First-principles data

According to r²SCAN+SOC, a substitutional Ba impurity at the Nb site (BaNb) in hexagonal NbB2 (1 of 8 replaced) has a ΔE_sub of 7.57 eV.